DFT results

We ran DFT (r2SCAN) on yttrium in place of an tungsten atom in amorphous W₃₆Si₁₄N₅₀ (averaged over the different sites) (remark: not checked against measurements; a learned potential made the glass; only 1 site gave a value; sites were chosen for an easy hop of the host's atom) and found that its solute–vacancy binding energy for an adjacent W vacancy (positive = attraction) is 1.19 eV and its vacancy-mechanism activation energy referenced to W self-diffusion, ΔEm − Eb with Eb positive for attraction is -0.74 eV.
When palladium in place of an tungsten atom in amorphous WSi₂ (averaged over the different sites) is calculated with DFT (r2SCAN) (remark: not checked against measurements; a learned potential made the glass; sites were chosen for an easy hop of the host's atom), the solute–vacancy binding energy for an adjacent W vacancy (positive = attraction) is 0.42 eV, the activation barrier for a jump into an adjacent vacant W site is 1.14 eV and the vacancy-mechanism activation energy referenced to W self-diffusion, ΔEm − Eb with Eb positive for attraction is -1.64 eV.
When germanium in place of an tungsten atom in amorphous WN (averaged over the different sites) is calculated with DFT (r2SCAN) (remark: not checked against measurements; a learned potential made the glass; some hops don't start from their lowest state; only 1 site gave a value; sites were chosen for an easy hop of the host's atom), the solute–vacancy binding energy for an adjacent W vacancy (positive = attraction) is -0.38 eV.
When hafnium in place of an tungsten atom in amorphous W₃₉Si₂₃N₃₈ (averaged over the different sites) is calculated with PBEsol on r2SCAN geometries (remark: not checked against measurements; a learned potential made the glass; sites were chosen for an easy hop of the host's atom), the solute–vacancy binding energy for an adjacent W vacancy (positive = attraction) is -0.06 eV, the activation barrier for a jump into an adjacent vacant W site is 0.98 eV and the vacancy-mechanism activation energy referenced to W self-diffusion, ΔEm − Eb with Eb positive for attraction is -0.30 eV.
We ran DFT (r2SCAN) on hafnium in place of an tungsten atom in amorphous W₅₀Si₂₀N₃₀ (averaged over the different sites) (remark: not checked against measurements; a learned potential made the glass; some hops differ from the host atom's; only 2 sites gave a value; sites were chosen for an easy hop of the host's atom) and found that its solute–vacancy binding energy for an adjacent W vacancy (positive = attraction) is 0.23 eV and its vacancy-mechanism activation energy referenced to W self-diffusion, ΔEm − Eb with Eb positive for attraction is -0.76 eV.
When zinc in place of an tungsten atom in amorphous Ru₄₆W₂₈N₂₆ (averaged over the different sites) is calculated with PBEsol on r2SCAN geometries (remark: not checked against measurements; a learned potential made the glass; only 1 site gave a value; sites were chosen for an easy hop of the host's atom), the solute–vacancy binding energy for an adjacent W vacancy (positive = attraction) is -0.98 eV and the vacancy-mechanism activation energy referenced to W self-diffusion, ΔEm − Eb with Eb positive for attraction is -0.10 eV.